Calculated properties

crystal; symmetry; method; shear modulus [GPa]; Young's modulus [GPa]
L10 AuAg; -; r²SCAN; 27; 75
Sc6NiTe2; P-62m; r²SCAN; 29; 77
PdMgF6; R-3; PBE; 28; 63
VRu3H3; P3m1; r²SCAN; 171; 427
TiNiCu; I4mm; r²SCAN; 67.1; 178
Ga4Pt2Li; P4/mmm; r²SCAN; 30.5; 84
LiBeB; P21/m; PBE; 60; 133
RuNiRe2; Cmcm; r²SCAN; 171; 441
HfCo3B2; P6/mmm; PBE; 158.5; 394
Au2CaNaSb2; P3m1; r²SCAN+rVV10; 30; 79
Pd4Ga; I4/m; PBE; 27.3; 77
Pt2LuB; P6222; PBE; 52.7; 143
AlInTe3; Cm; r²SCAN; 9; 22
RuZrGe; P4/nmm; r²SCAN; 64; 166
WB3P5; P63mc; r²SCAN; 136.1; 320
IrOs8Re; R3m; r²SCAN; 260; 648
LuPbNaO4; Pmc21; r²SCAN; 54; 139
Mg3Hf3Os2In2; P4/mmm; r²SCAN; 36; 95
Be9Ni8Tm2; R-3m; PBE; 62.2; 162
Cd4KP3; R-3m; r²SCAN; 25; 64
PbEu; P4/mmm; r²SCAN; 24.1; 60
IrPdF6; R-3; r²SCAN; 20; 51
Al3LuO6; R3; r²SCAN; 114; 289
Hf2CrRe3; P63/mmc; PBE; 75.7; 206